First-principles data

Calculations on K2SiO2(NH2)2 in P21/c with r2SCAN yield a band gap pressure coefficient of 181 meV/GPa, a computed band gap volume deformation potential of -5.40 eV, a computed direct-gap volume deformation potential aV of -5.08 eV and a hydrostatic bulk modulus of 29.8 GPa. With HSE06, we obtain for CaLu2O4 in Pnma a computed energy gap of 5.35 eV. Calculations on BaB2S4 in R-3c with r2SCAN+rVV10 yield a Ba 5p orbital occupancy per atom of 6.0, a mean energy of the filled barium 5p states measured from the valence band edge of -11.74 eV, a B 2p orbital occupancy per atom of 2.3, a S 3p orbital occupancy per atom of 4.6 and a mean energy of the filled sulfur 3p states measured from the valence band edge of -2.10 eV. Calculations on Pd3BiP in Imma with r2SCAN yield a P 3p orbital occupancy per atom of 3.6 and a centre of gravity of the occupied P 3p states with respect to the Fermi energy of -4.69 eV. Calculations on RhGa2 in Cmcm with r2SCAN yield a ΔEf of -0.56 eV atom⁻¹. Calculations on Sc6RuIn2 in P-62m with r2SCAN yield a resistivity–mean free path product along the worst axis of 41.2 ×10⁻¹⁶ Ω m² and a current spin polarisation P of 1 %. With r2SCAN, we obtain for Cu2CrSiS4 in I-42m a ⟨V_Bader⟩(Cu) of 13.6 Å^3, a ⟨V_Bader⟩(Cr) of 13.9 Å^3, a ⟨V_Bader⟩(Si) of 5.8 Å^3 and a ⟨V_Bader⟩(S) of 24.7 Å^3. Calculations on FeNi5Ir2 in Pbam with r2SCAN yield a Fe-site Vzz of 3.61 ×10²¹ V/m² and a η of the EFG at Fe of 0.20.